{"formula": "Bi2In3SbTe9", "case": "neutral Bi-on-In antisite (Bi_In) (site 2 of 2) in a sheet, 30 atoms per supercell", "xc": "GGA-PBEsol", "calculated widest gap near the Fermi level [eV]": 0.479, "calculated gap between filled and empty levels [eV]": 0.479}
{"formula": "trigonal Cd2Zn4S3Se3", "sg": "P3m1", "case": "neutral vacancy on the Zn sublattice (V_Zn) (site 4 of 4), 48 atoms per supercell", "xc": "HSE06", "remark": "doubtful: the moment doesn't fit the electron count, so bands are partly filled on this k-mesh", "calculated widest gap near the Fermi level [eV]": 1.664, "calculated gap between filled and empty levels [eV]": 0.000, "net spin moment of the cell [μB]": 1, "largest spin moment on one atom [μB]": 0.130}